crystal & method & remark & reaction energy (each species adsorbed separately) [eV] \\
\hline
reaction Mo(N(CH$_{3}$)$_{2}$)3(NH$_{3}$)* = Mo(N(CH$_{3}$)$_{2}$)3(NH$_{2}$)* + H* on the β-Mo$_{2}$N(001) surface terminated by Mo/N & rev-vdW-DF2 & this method puts whole depositions too far uphill & -0.99 \\